Simulation summary

compound	space group	case	functional	remark	result
interstitial O in amorphous In-Ga-Zn-O with an In:Ga:Zn atomic ratio of 1:3:6	-	site where the defect resides as a peroxide in charge state 0, first O coordinated by Zn (1.92, 1.95, 2.24 Å), second O by Zn (1.98, 2.10 Å), Fermi level at the conduction band minimum, relative to ½O2	HSE06 (relaxed in HSE06)	a learned potential made the glass; not checked against measurements, and a related check on crystals missed; one site in one model; includes a lasting rearrangement of the glass	formation energy (charge -1) -0.35 eV; formation energy (charge -2) -1.71 eV
GaSb	F-43m	Mg on Ga's site at the Sb core of the 90° Shockley partial, Burgers vector 1/6⟨112⟩, line along ⟨110⟩, glide plane (111), core structure: glide set, with the double-period reconstruction, one defect per 17.3 Å of line	DFT-r2SCAN	-	distance from Mg to its nearest atom (in the bulk, charge -1) 2.74 Å; Löwdin charge of Mg (in the bulk, charge -1) 1.35 e
monoclinic HfO2	P2_1/c, no. 14	Y_Hf–Cu_i pair, charge +1, spin 1/2, about C1 symmetry, nucleus: Y with 7 O at 2.16 to 2.34 Å, part of the defect, 3.0 Å from the atom with the most spin	DD-PBE0 on HSE06 geometries	-	net spin on the atom (in its Voronoi cell) -0.002 electrons
single O vacancy near where Al2O3 meets the As-terminated (001) face of In0.5Ga0.5As	-	1.8 Å into the amorphous Al2O3 from interface 1, the upper As-terminated (001) face of In0.5Ga0.5As against Al2O3, at a site bonded to 4 Al, Fermi level at the VBM of In0.5Ga0.5As, against O2 molecules	DFT-r2SCAN	one site in one model; not checked against measurements	formation energy (charge 0) 6.52 eV; formation energy (charge -1) 7.49 eV; formation energy (charge -2) 8.27 eV
gas-phase ion-pair formation e⁻ + Ti(NH2)3(NMe2) → Ti(NH2)3⁻ + NMe2⁺ (rearranged) + e⁻	-	-	CCSD(T)//ωB97X-D3(BJ)	not checked against measurements; a ground state's spin is unsure	thermochemical threshold energy at 0 K 9.27 eV
surface dissociation step SiFI* + * → SiF* + I* on Si/Ti-terminated Ti5Si3(0001)	-	-	harmonic transition-state theory on RPBE//rev-vdW-DF2	the program warned about an electronic state; the barrier may be far too high, as the top wasn't joined to the reactant; no saddle, as the path falls straight to the products	log10 of the forward rate constant in s⁻¹ (200 °C) 5.2; log10 of the forward rate constant in s⁻¹ (300 °C) 6.5; log10 of the forward rate constant in s⁻¹ (400 °C) 7.4; log10 of the backward rate constant in s⁻¹ (300 °C, per site at unit coverages) -1.3
4H-SiC	P6_3mc, no. 186	La_Si defect, 4H structure, k site of the Si sublattice, charge-neutral, 1 unpaired spin, 1E20 defects/cm3, mean over crystal directions	HSE06 (partly with r2SCAN force constants) + T-matrix and Boltzmann transport	the same calculation in r2SCAN missed its lab check; leaves out scattering by the defect's spin or reorientation; from a small supercell, whose images affect the defect strongly; the force constants are rough	lattice thermal conductivity at 300 K (with only the defect's mass change) 166 W/(m K); lattice thermal conductivity at 300 K (with only the defect's force-constant change) 157 W/(m K)
ordered In0.25Al0.75P	P-43m, no. 215	N_i defect, alloy with ordered site occupancies	DFT-r2SCAN	the spin is unsure; a lower state may be missing	unpaired electrons (charge +2) 1; unpaired electrons (charge +1) 0.0; unpaired electrons (charge 0) 1; unpaired electrons (charge -1) 0.0; local moment on the N atom (charge +2, in its PAW sphere) 0.24 μB; local moment on the N atom (charge 0, in its PAW sphere) 0.09 μB
GaSb (F-43m) with Zn on 6.25% of the Ga sites (1.1×10²¹ cm⁻³)	-	periodic array of neutral dopants, at the undoped r2SCAN+rVV10 lattice, no spin-orbit coupling	DFT-r2SCAN	not checked against measurements	energy of the conduction valley at L relative to the band edge (undoped host) 0.195 eV; change on doping in the energy of the conduction valley at L relative to the band edge -0.026 eV; energy of the conduction valley at 0.81 of the way from Γ to X relative to the band edge (undoped host) 0.559 eV; change on doping in the energy of the conduction valley at 0.81 of the way from Γ to X relative to the band edge -0.041 eV
the reaction CH3CH(CH3)OH* → CH3CH(CH2)OH* + H* on Ru(0001) precovered with 1.3 hfac per nm²	-	1.59 nm² cell, hfac: hexafluoroacetylacetonate	RPBE//rev-vdW-DF2	any barrier to entering the layer is left out	energy of the transition state relative to the gas-phase reactant 0.59 eV
Bi at the Cu(001)/TiN(001) coincidence interface	-	Cu-site substitutional solute 1.4 Å off the interface plane, 1 solute per 0.83 nm², 13:9 surface-cell ratio, 33.7° in-plane rotation, TiN under 1.5% and 1.5% strain	DFT-r2SCAN	not checked against measurements; an idealized interface, with no sites tried inside the TiN	segregation energy from a substitutional site in bulk Cu (negative if bound) -1.02 eV
gaseous Fe2(C4H14NSi2)4 in the saturated vapor over solid Fe2(C4H14NSi2)4 (C4H14NSi2 has SMILES C[SiH](C)[N-][SiH](C)C)	-	P-1 phase, molecular solid, 1 formula unit in each primitive cell	r2SCAN+rVV10//rev-vdW-DF2	the same calculation in rev-vdW-DF2 missed its lab check on differences between like compounds; melting and decomposition are ignored; the crystal's bond lengths may be wrong, to judge by measurements	mole fraction (at the temperature where the vapor pressure is 1 Torr) 0.61